Computed values

amorphous gallium-zinc oxide (1:1 Ga:Zn), O vacancy holding one H (charge 0; as H on metal; the missing O was bonded to 2 Ga and 2 Zn; nearest metals Ga at 1.6 Å, Ga at 1.7 Å, Zn at 2.1 Å, Zn at 2.4 Å and Zn at 2.9 Å) by r²SCAN (remark: not checked against measurements; a learned potential made the glass; this form is never the stable one in HSE06) -> RMS field spread σB of the whole In, Ga and H EPR hyperfine pattern about its center of gravity 33.1 mT, residual In, Ga and H hyperfine-induced ESR width without the dominant nucleus (SD of the full spectrum about its centre) 5.2 mT, normalized participation ratio of the spin density (~160-atom cell) 0.067
Cu (Fm-3m, #225), unsupported (111) film with a thickness of 1.86 nm, made, 9 monolayers by RPBE on rescaled r²SCAN geometries (remark: not checked against measurements) -> per-atom excess energy E_exc vs. bulk (0 K) 0.089 eV atom⁻¹, effective surface energy γ_eff at 0 K (excess energy per nominal area) 1.09 J m-2
gas-phase dissociative ionization e⁻ + NbMe4 → NbMe3⁺ + CH3 + 2 e⁻ by ωB97M-V//ωB97X-D3(BJ) (remark: not checked against measurements) -> thermodynamic threshold (T = 0 K) 9.32 eV
one N2 molecule on free-standing monolayer h-BN with a ten-atom hole (two fused rings) whose 8 rim atoms each carry one H, the relaxed defect's two sides differ, and one is called the upper, in its physisorption well on the upper side by r²SCAN+rVV10 -> N-N bond length in the molecule 1.099 Å, largest atomic shift in the 2D host lattice 0.24 Å, total magnetic moment 0.00 Bohr magnetons
hexagonal MoTe2, Si replacing Mo by r²SCAN+rVV10 with HSE06 band edges (remark: a charge may not be stable) -> (+/0) CTL above the VBM 0.33 eV, (+/0) CTL below the CBM 0.86 eV, (-/2-) CTL above the VBM 1.09 eV, (-/2-) CTL below the CBM 0.10 eV
F-for-O substitution in amorphous In-Zn oxide with 1 In to every 1 Zn, charge -1, as a fluoride ion, with two electrons trapped near it, with F bonded to In at 2.15 Å, In at 2.20 Å by r²SCAN (remark: a learned potential made the glass; in a larger cell the conduction band may take its electrons; the ion has left its site, so it's more like an interstitial near a neutral vacancy) -> highest harmonic frequency from a partial Hessian of the defect atoms only 392 cm-1, q_Bader of that F -0.80 e
H transfer from adsorbed cyclo[CH2CH2CH2CH2CH2] to the Si-terminated RhSi(011) surface (MnP type, indexed with b < a < c) to form adsorbed cyclo[CH2CH2CH2CH2CH] by harmonic transition-state theory on optB88-vdW//rev-vdW-DF2 (remark: the same calculation in rev-vdW-DF2 missed its lab check on barriers) -> log10 of the forward rate constant in s⁻¹ at 200 °C 1.2, log10 of the forward rate constant in s⁻¹ at 300 °C 3.1, log10 of the forward rate constant in s⁻¹ at 400 °C 4.5, log10(k_rev/s⁻¹) at 300 °C, per site at unit coverages 0.5, log10 of the reaction probability per gas-surface collision at 300 °C -7.9
dissociative ionization of gaseous RuO2H into RuO2 + H⁺ + 2 e⁻ by electron impact by PBE0-D3(BJ)//ωB97X-D3(BJ) (remark: not checked against measurements) -> thermodynamic threshold (T = 0 K) 16.25 eV
Al3Zr(111) (AuCu3 structure type) with 1 C_ads per cell, slab cell with in-plane area A = 116 Å^2 by LAK + Boltzmann transport (remark: the same calculation in r2SCAN missed its lab check on pure metals; a wider cell would probably scatter more) -> non-specularity 1 − p of electron scattering (0 if specular) 0.622, excess resistivity × film thickness per surface, thick-film limit 10.93 μΩ cm nm, diffuse surface scattering cross section per defect 15.3 Å², surface-defect resistivity increase times thickness, referred to the clean surface, per 1 nm⁻² of defects 2.70 μΩ cm nm
gaseous HfCp2Br2 by PBE0-D3(BJ) -> electric dipole moment 4.77 D, HOMO eigenvalue -6.82 eV, calculated HOMO/LUMO gap, ΔEH-L 5.11 eV, ZPVE 450.7 kJ mol⁻¹, S°(298 K) 493 J/(mol K), calculated harmonic wavenumber of the strongest IR absorption band 836 cm-1
one zinc atom on an unsupported, defect-free monolayer of 1H-MoS2, relaxed adsorption geometry by r²SCAN+rVV10 (remark: this method missed its lab check) -> atom-to-midplane distance of the sheet 4.21 Å
clean TiN(100), MoO2Cl2 adsorbed on a full inhibitor layer of butylphosphonic acid (bound by BuPO3H2 → PC4H10O3* + ½ H2; 5.6 per nm²), less one molecule per cell,, 1.78 nm² surface unit cell by transition-state theory on rev-vdW-DF2//r²SCAN+rVV10 (remark: not checked against measurements; the adsorbed precursor is ionized, so this holds only at about one per cell; with estimated vibrations) -> 250 °C rate constant for desorption as the intact molecule, as log10(k/s⁻¹) 12.2